Simulation summary

Task: estimate the PET-OMAD-S (machine-learned potential) result for Al₃B₃N₅P in Amm2, No. 38 (remark: without LO-TO splitting).
Answer: highest Γ-point phonon frequency 1371 cm⁻¹

Task: estimate the DFT-PBE result for spinel cobalt gallate (-1% axial strain in the [110] direction).
Answer: net spin moment 0.00 μB/atom

Task: estimate the PET-OMAD-S (machine-learned potential) result for GaAlNAs in Pmm2, No. 25 (-1% axial strain in the [001] direction).
Answer: average volume per atom 16.0 A^3/atom

Q: What does DFT-PBEsol give for SrAl₂HfO₆ in R32, No. 155?
A: The average volume per atom is 10.2 A^3/atom.

Q: What does DFT-PBE give for lead indium tantalate (Pb₂InTaO₆) in P4/mmm, No. 123?
A: The average volume per atom is 14.2 A^3/atom.

Q: What does DFT (LDA) give for TiTaCoAl₅ in P4/mmm, No. 123?
A: The formation energy from the elements is -0.25 eV per atom.

Q: What does HSE06@PBE give for Cd3ZnSe4 in P3m1 (-1.5% biaxial strain in the (0001) plane)?
A: The computed smallest direct gap is 1.467 eV.

Q: What does DFT-PBEsol give for Ca2NH in P-3m1 (-3% uniaxial strain along [0001]) (remark: without LO-TO splitting)?
A: The highest Γ-point phonon frequency is 809 cm⁻¹.

Task: estimate the DFT-PBEsol result for GaInSb2 in Ima2.
Answer: energy difference ΔE with respect to the P-4m2 ordered configuration 3.027 meV/atom

Q: What does GFN1-xTB (tight binding) give for Sn₂PbSi₅ in Cmm2, No. 35 (remark: without LO-TO splitting)?
A: The highest Γ-point phonon frequency is 438 cm⁻¹.

Q: What does DFT-PBE give for NbWRu₂O₈ in P2/m, No. 10?
A: The computed bandgap energy is 0.00 eV.

Q: What does SevenNet-l3i5 (machine-learned potential) give for TiTaMo₆ in P4/mmm, No. 123?
A: The C44 is 30.66 GPa, the ν (Hill average) is 0.414, the polycrystalline longitudinal elastic wave velocity v_l is 5.168 km s⁻¹, the polycrystalline transverse sound velocity is 1.980 km s⁻¹ and the Debye temperature from elastic constants is 264.7 K.

Q: What does GFN1-xTB (tight binding) give for Al3P2As in Imm2?
A: The lowest ω_opt(Γ) (< 0 if imaginary) is 88.24 cm⁻¹.

Task: estimate the DFT-r2SCAN result for GaAl₃N₄ in P-4m2, No. 115 (-1.2% isotropic strain within the (110) plane).
Answer: cell parameter a 3.116 Å, unit-cell edge length c 8.682 Å, theoretical density 4.074 g/cm³, mean nearest-neighbor separation 1.891 Å, d_min(Al–first shell) 1.880 Å and distance from aluminum to the furthest atom in its first coordination sphere 1.889 Å

Task: estimate the MACE-MPA-0 (machine-learned potential) result for HfOSe in F-43m.
Answer: formation energy from the elements -1.62 eV per atom

Task: estimate the WC result for ZnSiN2 in P3m1 (-0.5% uniaxial strain along [0001]).
Answer: computed bandgap energy 0.70 eV

Q: What does WC give for Hf₃Zr₂N₅ in R-3m, No. 166 (remark: doubtful: it includes the strain energy of another functional's geometry)?
A: The formation energy from the elements is -2.16 eV per atom.

Task: estimate the DFT-PBE result for LaNdCuO4 in I4mm (-2.4% uniaxial strain along [110], other dimensions held).
Answer: net spin moment 0.40 μB/atom

Q: What does PBE0@PBE give for Si₅Ge₃ in P-43m, No. 215 (+2.4% isotropic strain within the (111) plane) (remark: doubtful: the k-points may have missed a band edge, or a crossing of bands)?
A: The computed bandgap energy is 1.51 eV.

Q: What does PBE+D3(BJ) give for Mo2SeTe3 in P3m1 (remark: without LO-TO splitting)?
A: The highest Γ-point phonon frequency is 315 cm⁻¹.

Q: What does DFT-PBE give for Fe2Co7Ni in P3m1 (+4.5% biaxial strain in the (0001) plane)?
A: The average volume per atom is 11.7 A^3/atom.

Q: What does DFT-PBE give for LaPb₃ in Pm-3m, No. 221?
A: The DOS near E_F (about ±0.2 eV) is 0.641 states/eV per atom, the Hill-averaged shear modulus G_H is 17.28 GPa, the aggregate Young's modulus Y (VRH) is 46.13 GPa, the C11 is 60.49 GPa, the C12 is 39.45 GPa and the C44 is 24.12 GPa.

Q: What does HSE06@PBE give for Zn₃As₂S₂Cl₈ in C2/m, No. 12?
A: The computed smallest direct gap is 3.542 eV.

Q: What does DFT-PBE give for Ag₇Cu₅Sn₃Sb in Pmm2, No. 25 (shear strain of +2.25% between the [001] and [010] directions)?
A: The mean nearest-neighbor separation is 2.808 Å, the d_min(Ag–first shell) is 2.732 Å and the distance from silver to the furthest atom in its first coordination sphere is 3.457 Å.